Simulation summary

Formula & Symmetry & Theory & Result \\
\hline
ScMgSn$_2$ & I4/mmm, no. 139 & r2SCAN & Sc–Mg nearest-neighbor distance 3.17 Å; closest Sn–Sn contact distance 3.17 Å \\
Hg(AsF$_6$)Cl & C2, no. 5 & r2SCAN & As–F nearest-neighbor distance 1.71 Å; Hg–Cl nearest-neighbor distance 2.43 Å \\
Sr3CoNb2O9 & C2/m & r²SCAN+U & Nb–O nearest-neighbor distance 1.91 Å; Co–O nearest-neighbor distance 2.05 Å; Sr–O nearest-neighbor distance 2.80 Å \\
C$_{20}$H$_{10}$Br$_2$N$_2$ & C2/c, no. 15 & r²SCAN+rVV10 & C–H nearest-neighbor distance 1.08 Å; C–N nearest-neighbor distance 1.32 Å; closest C–C contact distance 1.37 Å; C–Br nearest-neighbor distance 1.89 Å \\
Sr2OClF & C2/m & r2SCAN & Sr–O nearest-neighbor distance 2.26 Å; Sr–F nearest-neighbor distance 2.42 Å; Sr–Cl nearest-neighbor distance 3.05 Å \\
LaIrF6 & Fm-3m & r2SCAN & Ir–F nearest-neighbor distance 2.00 Å; La–F nearest-neighbor distance 2.32 Å \\
BaMnO$_2$Br & Cmcm, no. 63 & r²SCAN+U & Mn–O nearest-neighbor distance 1.89 Å; Ba–O nearest-neighbor distance 2.70 Å; Mn–Br nearest-neighbor distance 3.20 Å \\
LiBa$_2$N & P4$_2$/nmc, no. 137 & r²SCAN+rVV10 & Li–N nearest-neighbor distance 2.01 Å; Ba–N nearest-neighbor distance 2.70 Å \\
Ba2AuGa7 & P4mm & r2SCAN & closest Ga–Ga contact distance 2.63 Å; Au–Ga nearest-neighbor distance 2.64 Å; Ba–Ga nearest-neighbor distance 3.44 Å \\
CaCu$_2$GaAl & P4/nmm, no. 129 & r2SCAN & Cu–Al nearest-neighbor distance 2.43 Å; Cu–Ga nearest-neighbor distance 2.49 Å; Ca–Cu nearest-neighbor distance 3.18 Å \\
NiRh$_4$ & R$\bar{3}$m, no. 166 & r2SCAN & Ni–Rh nearest-neighbor distance 2.57 Å; closest Rh–Rh contact distance 2.67 Å \\
Ca$_2$AlTaO$_6$ & C2/m, no. 12 & r2SCAN & Al–O nearest-neighbor distance 1.90 Å; Ta–O nearest-neighbor distance 1.98 Å; Ca–O nearest-neighbor distance 2.34 Å \\
Sr$_3$Pt$_2$Ga$_3$ & Cmcm, no. 63 & r2SCAN & Pt–Ga nearest-neighbor distance 2.55 Å; Sr–Ga nearest-neighbor distance 3.16 Å; Sr–Pt nearest-neighbor distance 3.27 Å \\
KLi$_2$PSe$_4$ & I$\bar{4}$2m, no. 121 & r²SCAN+rVV10 & P–Se nearest-neighbor distance 2.21 Å; Li–Se nearest-neighbor distance 2.62 Å; K–Se nearest-neighbor distance 3.26 Å \\
SrCm$_2$O$_4$ & Cmcm, no. 63 & r2SCAN & shortest Cm–O bond length 2.27 Å; Sr–O nearest-neighbor distance 2.45 Å \\
Rb$_3$Ca$_2$MgCl$_9$ & P$\bar{3}$m1, no. 164 & r²SCAN+rVV10 & Mg–Cl nearest-neighbor distance 2.48 Å; Ca–Cl nearest-neighbor distance 2.66 Å; Rb–Cl nearest-neighbor distance 3.68 Å \\